{"formula": "w-AlN", "case": "beryllium-magnesium pair (Be_Al–Mg_Al), charge -1, spin 1/2, about Cs symmetry, nucleus: N with 4 Al at 1.88 to 1.90 Å, 2.92 Å from the atom with the most spin, mean of 2 alike", "xc": "PBEsol on HSE06 geometries", "remark": "the sign means little, as η is near 1", "quadrupole coupling eQVzz/h of ¹⁴N [MHz]": 0.17}